Calculated properties

1. tetragonal Pt<sub>9</sub>Ga<sub>2</sub>Sn (space group P4/mmm, #123): DFT (r2SCAN) heat of formation -0.44 eV atom⁻¹
2. CuAsO2 (space group P-1): r2SCAN+rVV10 heat of formation -0.90 eV atom⁻¹